Relaxed structures from a DFT study of H2O adsorbed on Ir(211) precovered with 1.6 (EtCp) per nm²

They can include metastable forms and reference structures, such as a clean host or a free molecule. Learned potentials proposed many of the starting structures, and made any amorphous part.

A slab (C21H29Ir120O), relaxed in rev-vdW-DF2 with the first 60 atoms held:
171
Lattice="13.643 0 0 -2.7286 13.3674 0 0 0 25" pbc="T T F"
Ir 6.822 0 6
Ir -0.273 1.337 6
Ir 6.276 2.674 6
Ir -0.819 4.01 6
Ir 5.73 5.347 6
Ir -1.364 6.684 6
Ir 5.184 8.02 6
Ir -1.91 9.357 6
Ir 4.639 10.694 6
Ir -2.456 12.031 6
Ir 2.183 0.446 6.788
Ir 8.732 1.782 6.788
Ir 1.637 3.119 6.788
Ir 8.186 4.456 6.788
Ir 1.091 5.792 6.788
Ir 7.64 7.129 6.788
Ir 0.546 8.466 6.788
Ir 7.094 9.803 6.788
Ir 0 11.139 6.788
Ir 6.549 12.476 6.788
Ir 11.187 0.891 7.575
Ir 4.093 2.228 7.575
Ir 10.642 3.565 7.575
Ir 3.547 4.901 7.575
Ir 10.096 6.238 7.575
Ir 3.002 7.575 7.575
Ir 9.55 8.912 7.575
Ir 2.456 10.248 7.575
Ir 9.004 11.585 7.575
Ir 1.91 12.922 7.575
Ir 0 0 8.363
Ir 6.549 1.337 8.363
Ir -0.546 2.674 8.363
Ir 6.003 4.01 8.363
Ir -1.091 5.347 8.363
Ir 5.457 6.684 8.363
Ir -1.637 8.02 8.363
Ir 4.912 9.357 8.363
Ir -2.183 10.694 8.363
Ir 4.366 12.031 8.363
Ir 9.004 0.446 9.151
Ir 1.91 1.782 9.151
Ir 8.459 3.119 9.151
Ir 1.364 4.456 9.151
Ir 7.913 5.792 9.151
Ir 0.819 7.129 9.151
Ir 7.367 8.466 9.151
Ir 0.273 9.803 9.151
Ir 6.822 11.139 9.151
Ir -0.273 12.476 9.151
Ir 4.366 0.891 9.938
Ir 10.914 2.228 9.938
Ir 3.82 3.565 9.938
Ir 10.369 4.901 9.938
Ir 3.274 6.238 9.938
Ir 9.823 7.575 9.938
Ir 2.729 8.912 9.938
Ir 9.277 10.248 9.938
Ir 2.183 11.585 9.938
Ir 8.732 12.922 9.938
Ir 6.794 0.002 10.732
Ir 13.351 1.328 10.724
Ir 6.255 2.666 10.722
Ir 12.799 4.005 10.722
Ir 5.704 5.335 10.727
Ir 12.251 6.671 10.713
Ir 5.154 8.023 10.712
Ir 11.704 9.363 10.715
Ir 4.611 10.688 10.717
Ir 11.169 12.028 10.719
Ir 1.073 5.782 11.447
Ir 7.06 9.797 11.449
Ir 2.163 0.434 11.48
Ir 8.708 1.79 11.478
Ir 1.624 3.108 11.453
Ir 8.162 4.44 11.486
Ir 7.606 7.113 11.46
Ir 0.508 8.464 11.458
Ir -0.03 11.147 11.479
Ir 6.518 12.479 11.45
Ir 11.195 0.913 12.28
Ir 4.104 2.23 12.33
Ir 10.64 3.561 12.281
Ir 3.555 4.899 12.298
Ir 10.106 6.219 12.293
Ir 3.003 7.557 12.279
Ir 9.556 8.893 12.261
Ir 2.458 10.266 12.275
Ir 9.008 11.595 12.251
Ir 1.909 12.93 12.287
Ir 13.638 0.005 13.14
Ir 6.557 1.338 13.14
Ir -0.545 2.678 13.128
Ir 6.009 4.006 13.106
Ir -1.088 5.346 13.138
Ir 5.449 6.697 13.096
Ir 12.002 8.009 13.082
Ir 4.907 9.357 13.146
Ir 4.363 12.028 13.125
Ir 11.446 10.693 13.151
Ir 1.308 4.455 13.749
Ir 8.987 0.402 13.758
Ir 1.874 1.804 13.764
Ir 7.887 5.83 13.78
Ir 0.789 7.125 13.776
Ir 7.352 8.472 13.776
Ir 0.238 9.765 13.76
Ir 6.788 11.125 13.776
Ir 8.404 3.114 13.921
Ir -0.334 12.455 13.898
Ir 9.741 7.611 14.545
Ir 2.624 8.888 14.489
Ir 9.168 10.248 14.491
Ir 8.643 12.854 14.495
Ir 4.277 0.878 14.566
Ir 10.839 2.158 14.556
Ir 3.758 3.585 14.59
Ir 10.305 4.903 14.552
Ir 3.181 6.266 14.604
Ir 2.099 11.523 14.556
H 6.782 5.73 15.815
H 12.02 7.686 15.799
C 8.632 3.175 16.101
C -0.152 12.469 16.077
H 0.097 2.285 16.21
H 4.982 12.02 16.202
O 11.198 7.911 16.306
H 11.188 8.893 16.306
C 3.205 0.429 16.375
C 9.677 2.137 16.373
C 9.336 4.472 16.401
C 0.942 11.484 16.371
H 7.628 3.015 16.516
C 2.547 5.479 16.55
H 6.033 8.035 16.467
H -1.156 12.27 16.473
C 2.994 4.057 16.552
C 4.443 4.076 16.61
C 10.732 4.215 16.637
C 4.607 0.252 16.656
H 9.412 1.132 16.707
H 2.607 1.264 16.736
C 10.951 2.751 16.67
C 4.873 5.462 16.675
C 3.717 6.309 16.717
H 0.723 10.472 16.718
C 2.176 12.168 16.681
H 8.821 5.341 16.805
H 1.54 5.777 16.841
C 6.271 5.902 16.814
H 2.369 3.272 16.974
H 5.075 3.265 16.976
H 11.407 4.916 17.133
H 3.731 7.335 17.081
H 5.229 0.969 17.196
C -0.204 2.574 17.23
C 6.474 7.357 17.217
C 4.669 12.207 17.241
H -0.115 3.67 17.302
H 7.545 7.597 17.275
H 3.333 10.503 17.346
H 11.947 1.014 17.401
H 4.657 13.299 17.394
C 12.015 2.109 17.521
H 6.789 5.21 17.502
C 3.295 11.594 17.51
H 5.428 11.78 17.913
H 0.498 2.127 17.952
H 6.018 7.573 18.196
H 11.767 2.329 18.579
H 3.028 11.746 18.576

A slab (C21H29Ir120O), relaxed in rev-vdW-DF2 with the first 60 atoms held:
171
Lattice="13.643 0 0 -2.7286 13.3674 0 0 0 25" pbc="T T F"
Ir 6.822 0 6
Ir -0.273 1.337 6
Ir 6.276 2.674 6
Ir -0.819 4.01 6
Ir 5.73 5.347 6
Ir -1.364 6.684 6
Ir 5.184 8.02 6
Ir -1.91 9.357 6
Ir 4.639 10.694 6
Ir -2.456 12.031 6
Ir 2.183 0.446 6.788
Ir 8.732 1.782 6.788
Ir 1.637 3.119 6.788
Ir 8.186 4.456 6.788
Ir 1.091 5.792 6.788
Ir 7.64 7.129 6.788
Ir 0.546 8.466 6.788
Ir 7.094 9.803 6.788
Ir 0 11.139 6.788
Ir 6.549 12.476 6.788
Ir 11.187 0.891 7.575
Ir 4.093 2.228 7.575
Ir 10.642 3.565 7.575
Ir 3.547 4.901 7.575
Ir 10.096 6.238 7.575
Ir 3.002 7.575 7.575
Ir 9.55 8.912 7.575
Ir 2.456 10.248 7.575
Ir 9.004 11.585 7.575
Ir 1.91 12.922 7.575
Ir 0 0 8.363
Ir 6.549 1.337 8.363
Ir -0.546 2.674 8.363
Ir 6.003 4.01 8.363
Ir -1.091 5.347 8.363
Ir 5.457 6.684 8.363
Ir -1.637 8.02 8.363
Ir 4.912 9.357 8.363
Ir -2.183 10.694 8.363
Ir 4.366 12.031 8.363
Ir 9.004 0.446 9.151
Ir 1.91 1.782 9.151
Ir 8.459 3.119 9.151
Ir 1.364 4.456 9.151
Ir 7.913 5.792 9.151
Ir 0.819 7.129 9.151
Ir 7.367 8.466 9.151
Ir 0.273 9.803 9.151
Ir 6.822 11.139 9.151
Ir -0.273 12.476 9.151
Ir 4.366 0.891 9.938
Ir 10.914 2.228 9.938
Ir 3.82 3.565 9.938
Ir 10.369 4.901 9.938
Ir 3.274 6.238 9.938
Ir 9.823 7.575 9.938
Ir 2.729 8.912 9.938
Ir 9.277 10.248 9.938
Ir 2.183 11.585 9.938
Ir 8.732 12.922 9.938
Ir 6.792 0.004 10.712
Ir 13.342 1.335 10.722
Ir 6.25 2.667 10.718
Ir 12.804 4.007 10.72
Ir 5.703 5.349 10.731
Ir 12.259 6.674 10.723
Ir 5.163 8.011 10.722
Ir 11.707 9.353 10.723
Ir 4.613 10.682 10.727
Ir 11.161 12.025 10.719
Ir 8.158 4.459 11.447
Ir -0.019 11.13 11.445
Ir 2.15 0.444 11.452
Ir 8.699 1.777 11.453
Ir 1.608 3.126 11.479
Ir 1.072 5.781 11.477
Ir 7.615 7.137 11.478
Ir 0.531 8.454 11.452
Ir 7.067 9.785 11.483
Ir 6.517 12.46 11.457
Ir 11.188 0.893 12.274
Ir 4.098 2.244 12.275
Ir 10.646 3.563 12.273
Ir 3.548 4.908 12.287
Ir 10.102 6.257 12.272
Ir 3.011 7.575 12.33
Ir 9.549 8.909 12.28
Ir 2.463 10.245 12.299
Ir 9.014 11.564 12.279
Ir 1.913 12.903 12.278
Ir 13.092 2.674 13.13
Ir 6.003 4.007 13.125
Ir 12.546 5.351 13.144
Ir 5.464 6.684 13.139
Ir -1.639 8.024 13.128
Ir 4.912 9.347 13.107
Ir -2.181 10.694 13.133
Ir 4.357 12.047 13.095
Ir 10.903 13.355 13.139
Ir 6.542 1.339 13.152
Ir 0.215 9.8 13.747
Ir 8.975 0.444 13.776
Ir 1.875 1.739 13.755
Ir 8.428 3.109 13.778
Ir 7.891 5.75 13.757
Ir 0.78 7.148 13.762
Ir 6.781 11.163 13.778
Ir -0.306 12.473 13.767
Ir 1.304 4.438 13.895
Ir 7.318 8.468 13.919
Ir 4.259 0.865 14.489
Ir 10.846 2.211 14.524
Ir 10.275 4.858 14.493
Ir 8.632 12.923 14.493
Ir 3.733 3.498 14.556
Ir 3.186 6.223 14.569
Ir 9.747 7.507 14.553
Ir 2.66 8.928 14.591
Ir 9.209 10.273 14.56
Ir 2.087 11.612 14.6
H 5.681 11.037 15.838
C 1.476 4.45 16.073
C 7.54 8.524 16.099
H 6.609 3.849 16.211
H -0.998 7.627 16.215
C 2.558 3.453 16.364
C 2.118 5.771 16.377
C 8.58 7.482 16.368
C 8.248 9.817 16.407
H 0.47 4.256 16.464
H 6.534 8.364 16.512
C 1.868 9.403 16.545
C 1.445 10.833 16.542
C 3.316 9.393 16.628
C 9.644 9.554 16.638
H 5.012 13.319 16.553
H 2.323 2.441 16.7
H 9.763 3.001 16.743
C 3.799 4.122 16.68
C 3.518 5.577 16.656
H 8.31 6.476 16.695
H 1.53 6.611 16.746
C 9.857 8.089 16.667
C 3.77 10.769 16.698
C 2.632 11.64 16.715
H 9.705 1.445 16.773
O 10.331 2.2 16.765
H 7.736 10.682 16.821
H 0.444 11.149 16.833
C 5.178 11.175 16.845
H 1.222 8.626 16.948
H 3.926 8.569 17
H 10.328 10.25 17.127
H 2.659 12.667 17.077
C 6.294 4.093 17.237
H 4.149 6.286 17.197
C -1.301 7.905 17.237
H 6.315 5.19 17.337
H -1.212 9 17.322
C 5.407 12.611 17.302
H 4.901 2.438 17.386
H 10.848 6.345 17.385
H 6.489 12.793 17.413
C 4.9 3.533 17.523
C 10.916 7.439 17.517
H 5.686 10.453 17.506
H 7.031 3.678 17.943
H -0.602 7.449 17.956
H 4.926 12.813 18.272
H 4.641 3.721 18.585
H 10.664 7.648 18.577

A slab (C21H29Ir120O), relaxed in rev-vdW-DF2 with the first 60 atoms held:
171
Lattice="13.643 0 0 -2.7286 13.3674 0 0 0 25" pbc="T T F"
Ir 6.822 0 6
Ir -0.273 1.337 6
Ir 6.276 2.674 6
Ir -0.819 4.01 6
Ir 5.73 5.347 6
Ir -1.364 6.684 6
Ir 5.184 8.02 6
Ir -1.91 9.357 6
Ir 4.639 10.694 6
Ir -2.456 12.031 6
Ir 2.183 0.446 6.788
Ir 8.732 1.782 6.788
Ir 1.637 3.119 6.788
Ir 8.186 4.456 6.788
Ir 1.091 5.792 6.788
Ir 7.64 7.129 6.788
Ir 0.546 8.466 6.788
Ir 7.094 9.803 6.788
Ir 0 11.139 6.788
Ir 6.549 12.476 6.788
Ir 11.187 0.891 7.575
Ir 4.093 2.228 7.575
Ir 10.642 3.565 7.575
Ir 3.547 4.901 7.575
Ir 10.096 6.238 7.575
Ir 3.002 7.575 7.575
Ir 9.55 8.912 7.575
Ir 2.456 10.248 7.575
Ir 9.004 11.585 7.575
Ir 1.91 12.922 7.575
Ir 0 0 8.363
Ir 6.549 1.337 8.363
Ir -0.546 2.674 8.363
Ir 6.003 4.01 8.363
Ir -1.091 5.347 8.363
Ir 5.457 6.684 8.363
Ir -1.637 8.02 8.363
Ir 4.912 9.357 8.363
Ir -2.183 10.694 8.363
Ir 4.366 12.031 8.363
Ir 9.004 0.446 9.151
Ir 1.91 1.782 9.151
Ir 8.459 3.119 9.151
Ir 1.364 4.456 9.151
Ir 7.913 5.792 9.151
Ir 0.819 7.129 9.151
Ir 7.367 8.466 9.151
Ir 0.273 9.803 9.151
Ir 6.822 11.139 9.151
Ir -0.273 12.476 9.151
Ir 4.366 0.891 9.938
Ir 10.914 2.228 9.938
Ir 3.82 3.565 9.938
Ir 10.369 4.901 9.938
Ir 3.274 6.238 9.938
Ir 9.823 7.575 9.938
Ir 2.729 8.912 9.938
Ir 9.277 10.248 9.938
Ir 2.183 11.585 9.938
Ir 8.732 12.922 9.938
Ir 13.344 1.33 10.719
Ir 6.245 2.676 10.711
Ir 12.8 4.012 10.719
Ir 5.704 5.343 10.719
Ir 12.259 6.679 10.72
Ir 5.158 8.022 10.731
Ir 11.71 9.349 10.726
Ir 4.619 10.684 10.724
Ir 11.161 12.025 10.724
Ir 4.066 13.354 10.726
Ir 2.163 0.436 11.445
Ir 8.154 4.449 11.443
Ir 8.695 1.765 11.46
Ir 1.604 3.119 11.453
Ir 1.063 5.799 11.476
Ir 7.613 7.133 11.456
Ir 0.526 8.454 11.48
Ir 7.075 9.809 11.477
Ir -0.015 11.128 11.452
Ir 6.524 12.457 11.484
Ir 10.648 3.551 12.238
Ir 11.198 0.866 12.277
Ir 4.094 2.21 12.277
Ir 3.551 4.919 12.276
Ir 10.097 6.258 12.271
Ir 3.002 7.582 12.287
Ir 9.558 8.918 12.315
Ir 2.467 10.25 12.33
Ir 9.005 11.576 12.285
Ir 1.916 12.918 12.297
Ir 0.003 -0.001 13.132
Ir 6.535 1.348 13.092
Ir 13.086 2.661 13.134
Ir 5.995 4.013 13.147
Ir 12.537 5.348 13.141
Ir 5.455 6.682 13.129
Ir -1.634 8.027 13.133
Ir 4.922 9.357 13.143
Ir -2.181 10.698 13.133
Ir 4.367 12.023 13.106
Ir -0.329 12.475 13.747
Ir 8.967 0.476 13.776
Ir 1.876 1.78 13.767
Ir 8.426 3.122 13.772
Ir 1.326 4.415 13.754
Ir 7.883 5.766 13.774
Ir 7.339 8.43 13.762
Ir 0.239 9.826 13.764
Ir 0.759 7.108 13.895
Ir 6.769 11.142 13.924
Ir 10.81 2.257 14.49
Ir 3.713 3.54 14.487
Ir 10.271 4.851 14.486
Ir 9.752 7.512 14.526
Ir 4.267 0.919 14.602
Ir 3.189 6.172 14.559
Ir 2.639 8.897 14.569
Ir 9.203 10.205 14.563
Ir 2.12 11.606 14.59
Ir 8.661 12.953 14.555
H 7.861 0.39 15.822
C 0.929 7.119 16.072
C 7.002 11.218 16.105
H 6.053 6.562 16.218
H -1.519 10.369 16.223
C 2.016 6.129 16.367
C 1.561 8.445 16.373
C 8.065 10.199 16.386
C 7.684 12.527 16.4
C 3.63 0.132 16.546
H 7.111 2.689 16.482
H -0.076 6.919 16.463
H 6 11.044 16.521
C 1.35 12.077 16.549
C 2.799 12.097 16.614
C 9.085 12.297 16.636
C 5.955 0.116 16.681
C 4.8 0.962 16.716
H 1.788 5.117 16.706
H 8.424 6.73 16.666
C 3.252 6.807 16.683
C 2.962 8.261 16.659
H 7.812 9.2 16.746
H 0.965 9.281 16.737
C 9.328 10.838 16.678
H 9.883 0.023 16.796
H 2.622 0.43 16.834
C 7.353 0.556 16.822
H 9.893 6.285 16.804
O 9.329 7.092 16.793
H 0.725 11.291 16.967
H 3.429 11.286 16.98
H 4.811 1.988 17.081
H 9.751 13.01 17.126
C 7.552 2.01 17.231
C 5.744 6.802 17.249
H 3.584 8.974 17.203
C -1.822 10.713 17.225
H -1.746 11.813 17.231
H 8.624 2.251 17.29
H 4.37 5.133 17.387
H 5.756 7.899 17.352
C 4.355 6.227 17.529
H 10.346 9.149 17.492
C 10.404 10.245 17.547
H 5.142 13.23 17.507
H 6.477 6.387 17.96
H -1.114 10.318 17.971
H 7.095 2.22 18.211
H 4.092 6.408 18.591
H 10.161 10.522 18.593
